Simulation summary

formula & symmetry & system & functional & remark & E$_{surf}$ [J/m^2] \\
\hline
BaYZn$_{2}$Ge$_{2}$ & P$\bar{3}$m1, no. 164 & (11$\bar{2}$0) slab, d$_{slab}$ = 8.5 Å & r²SCAN+SOC & doubtful: it includes the strain energy of another functional's geometry & 1.0 \\
NbCo2Ga & Fm-3m & (110) surface, 4.2 Å film & HSE06 hybrid DFT & doubtful: it includes the strain energy of another functional's geometry & 2.4 \\
PdCu$_{3}$Ga$_{3}$ & P6$_{3}$/m, no. 176 & (0001) slab, d$_{slab}$ = 10.4 Å & DFT (PBEsol) & - & 1.1 \\
MgPd$_{8}$ & I4/mmm, no. 139 & (100) slab, d$_{slab}$ = 8.3 Å & r2SCAN meta-GGA & - & 1.8 \\
PdTeI & P42/mmc & (001) surface, 11.2 Å film & rMS-RPBEl & doubtful: it includes the strain energy of another functional's geometry & 0.0 \\
YZrGe & I4/mmm, no. 139 & (100) slab, d$_{slab}$ = 8.2 Å & r2SCAN meta-GGA & - & 1.5 \\
Sr$_{2}$Mg$_{6}$Sn$_{3}$ & P$\bar{6}$2m, no. 189 & (10$\bar{1}$0) slab, d$_{slab}$ = 7.5 Å & r2SCAN meta-GGA & - & 0.6 \\
NaBaAgSnSe4 & I-4 & (100) surface, 11.1 Å film & PET-MAD-S 1.6 (machine-learned potential) & - & 0.3 \\
Mg$_{2}$CdO$_{3}$ & Cc, no. 9 & (010) slab, d$_{slab}$ = 15.1 Å & MACE-MPA-0 (machine-learned potential) & - & 1.0 \\
GaO & Immm, no. 71 & (010) slab, d$_{slab}$ = 4.0 Å & HSE06 hybrid DFT & - & 0.4 \\
orthorhombic perovskite ScVO$_{3}$ & - & (001) slab, d$_{slab}$ = 10.0 Å & GAM & doubtful: it includes the strain energy of another functional's geometry & 1.2 \\
ScHfIr$_{2}$ & P4/mmm, no. 123 & (110) slab, d$_{slab}$ = 11.0 Å & DFT (PBEsol) & - & 2.0 \\
Ba$_{3}$Mg$_{2}$As$_{4}$ & C2/m, no. 12 & (010) slab, d$_{slab}$ = 4.5 Å & DFT (PBEsol) & - & 0.7 \\
RhPt$_{8}$Pd$_{2}$ & C2/m, no. 12 & (001) slab, d$_{slab}$ = 17.8 Å & r2SCAN meta-GGA & - & 2.0 \\
PtNi$_{6}$Zn$_{2}$ & C2/m, no. 12 & (100) slab, d$_{slab}$ = 3.8 Å & vdW-DF & doubtful: it includes the strain energy of another functional's geometry & 2.0 \\
Pd$_{3}$Ni$_{4}$ & R3m, no. 160 & (11$\bar{2}$0) slab, d$_{slab}$ = 3.9 Å & MEAM (force field) & - & 1.7 \\
ScNiGe & Pnma & (010) surface, 6.1 Å film & DFT (PBEsol) & - & 1.9 \\
MnCuGa & P$\bar{6}$m2, no. 187 & (11$\bar{2}$0) slab, d$_{slab}$ = 4.1 Å & BEEF-vdW & doubtful: it includes the strain energy of another functional's geometry & 1.2 \\
Ti2C & P-3m1 & (11-20) surface, 9.1 Å film & HSE06 hybrid DFT & doubtful: it includes the strain energy of another functional's geometry & 2.8 \\
CaPtSi & Pnma, no. 62 & (010) slab, d$_{slab}$ = 8.7 Å & HSE06 hybrid DFT & doubtful: it includes the strain energy of another functional's geometry & 1.0 \\
WCo3 & Pmmn & (100) surface, 4.0 Å film & MACE-MPA-0 (machine-learned potential) & - & 2.5 \\
TiAgCuAl & P4mm, no. 99 & (110) slab, d$_{slab}$ = 4.0 Å & EAM (force field) & - & 1.3 \\
RuAl$_{12}$ & Im$\bar{3}$, no. 204 & (001) slab, d$_{slab}$ = 3.7 Å & r²SCAN+rVV10 & - & 1.3 \\
La$_{2}$PdCu & Amm2, no. 38 & (010) slab, d$_{slab}$ = 5.9 Å & vdW-DF-cx & doubtful: it includes the strain energy of another functional's geometry & 1.3 \\